First-principles data

Compound & Symmetry & System & Functional & Remark & Result & measured \\
\hline
Mn3Cu3GeP2 & P-62m & - & r2SCAN & - & magnetization M 0.0 Bohr magnetons per atom & - \\
As$_{5}$GaSi$_{2}$Zn$_{2}$ & C2 & - & r2SCAN & - & calculated energy gap 1.4 eV & - \\
FeMnPt$_{5}$Zr & P4/mmm & - & r2SCAN & - & maximum local magnetic moment 4.11 μB; J$_{s}$ 0.12 T; absolute spin polarisation at the Fermi level 70 %; energy of the lowest non-ferromagnetic order relative to the ferromagnetic state -79 meV per magnetic atom & - \\
double perovskite IrNiO$_{6}$Sr$_{2}$ & P2$_{1}$/c & - & r2SCAN & - & formation energy from the elements -1.9 eV per atom & - \\
tetragonal MoNd$_{2}$O$_{6}$ & I4$_{1}$/acd & - & r2SCAN+rVV10 & 4f moments left out & magnetization M 0.0 Bohr magnetons per atom & - \\
Tl3ScBr6 & R-3 & - & r2SCAN+rVV10 & - & magnetization M 0.0 Bohr magnetons per atom & - \\
Li$_{3}$O$_{6}$SbZn$_{2}$ & C2/m & - & HSE06 & - & calculated smallest valence-to-conduction band separation at the same k-point 4.71 eV & - \\
Ag$_{2}$Au$_{2}$Mn & C2/m & - & PBE & - & maximum local magnetic moment 4.04 μB; J$_{s}$ 0.56 T; absolute spin polarisation at the Fermi level 17 %; energy of the lowest non-ferromagnetic order relative to the ferromagnetic state 61 meV per magnetic atom & - \\
F$_{6}$Mn$_{2}$Pd & P4$_{2}$/mnm & - & r2SCAN+U & - & calculated energy gap 1.6 eV & - \\
GdIS & Pmmn & - & r2SCAN+rVV10 & - & calculated energy gap 2.7 eV & - \\
BrCu$_{2}$I & P4/nmm & - & r2SCAN+rVV10 & - & calculated energy gap 1.3 eV & - \\
F$_{7}$NiRbZr & Amm2 & - & r2SCAN+U & - & formation energy from the elements -3.3 eV per atom & - \\
P$_{2}$Pt$_{5}$ & C2/c & - & PBE & - & crystal density 15.04 g/cm3; decomposition energy (negative if stable) 174 meV per atom; cohesive energy per atom 5.18 eV per atom; density of states at the Fermi level 0.48 per eV per atom & - \\
TiVFe4 & F-43m & - & a learned potential, which relaxed it where DFT didn't & - & MLIP-relaxed volume 12.57 Å^3/atom; formation energy after relaxation with a machine-learned potential only -0.081 eV per atom; energy above hull after MLIP-only relaxation 76 meV per atom & - \\
Na2FeO3 & Fddd & - & r2SCAN+U & - & volume per atom 11 Å^3/atom & - \\
Li2Mo4O13 & C2 & - & PBE & - & formation energy from the elements -2.0 eV per atom & - \\
LiLuN$_{4}$Si$_{2}$ & I$\bar{4}$ & - & r2SCAN & - & crystal density 5.67 g/cm3; decomposition energy (negative if stable) 73 meV per atom; cohesive energy per atom 5.74 eV per atom & - \\
TmNi4B & P6/mmm & - & PBE & 4f moments left out & magnetization M 0.0 Bohr magnetons per atom & TmNi4B (phase not stated): saturation moment per atom = 0.75 μB (1.5 K, at 9 T) \\
CuSnU & P6$_{3}$/mmc & - & PBE & - & maximum local magnetic moment 2.27 μB; J$_{s}$ 0.53 T; absolute spin polarisation at the Fermi level 40 %; energy of the lowest non-ferromagnetic order relative to the ferromagnetic state 11 meV per magnetic atom & - \\
La3Co2Si2N3 & I4/mmm & - & r2SCAN & - & magnetization M 0.0 Bohr magnetons per atom & - \\
KMgNaTe$_{2}$ & Pbcm & - & PBE & - & modulus of rigidity (G) 7.4 GPa; Young's modulus 19 GPa & - \\
CrLiO$_{4}$Tc & C222$_{1}$ & - & r2SCAN+U & - & calculated energy gap 2.0 eV & - \\
Ba$_{2}$O$_{4}$Ti & Fddd & - & an optimally tuned hybrid (PBE-based, with a spin-orbit correction) & - & min. direct gap minus E$_{g}$ (optimally tuned hybrid DFT) 0.09 eV & - \\
Cs$_{2}$NaSb & P6$_{3}$/mmc & - & BEEF-vdW & - & volume per atom 49 Å^3/atom & - \\
As$_{2}$Cs$_{2}$Pt & Cmcm & - & PBE & - & volume per atom 34 Å^3/atom & - \\
CdNa$_{2}$Se$_{2}$ & P$\bar{4}$m2 & - & r2SCAN+rVV10 & - & volume per atom 26 Å^3/atom & - \\
MgZn2(SO4)3 & I-4 & - & r2SCAN & - & crystal density 2.64 g/cm3; decomposition energy (negative if stable) 32 meV per atom; cohesive energy per atom 4.37 eV per atom & - \\
S$_{4}$Sc$_{5}$Sn & R$\bar{3}$m & without spin polarization & PBE & - & crystal density 4.06 g/cm3; cohesive energy per atom 5.18 eV per atom; density of states at the Fermi level 0.54 per eV per atom & - \\
Al$_{2}$CoFe$_{3}$ & P$\bar{3}$m1 & - & r2SCAN & - & maximum local magnetic moment 2.66 μB; J$_{s}$ 1.30 T; absolute spin polarisation at the Fermi level 48 %; energy of the lowest non-ferromagnetic order relative to the ferromagnetic state 22.4 meV per magnetic atom & - \\
AgHgPd$_{2}$Te$_{2}$ & P4mm & - & r2SCAN+rVV10 & - & bulk elastic modulus 83 GPa & - \\
Li$_{2}$MgS$_{2}$ & P$\bar{3}$m1 & - & r2SCAN & - & crystal density 2.11 g/cm3; decomposition energy (negative if stable) 21 meV per atom; cohesive energy per atom 3.71 eV per atom & - \\
FLuO & P4/nmm & - & r2SCAN & - & crystal density 9.21 g/cm3; cohesive energy per atom 6.79 eV per atom & - \\